PET-OMat-S (machine-learned potential) run on TiLa2O5 (Cmcm, orthorhombic) (remark: without LO-TO splitting) finished: highest-frequency Γ mode without LO–TO splitting = 667 1/cm
PBEsol run on stannite-type copper cadmium tin selenide, +3% axial strain in the [001] direction (remark: without LO-TO splitting) finished: highest-frequency Γ mode without LO–TO splitting = 222 1/cm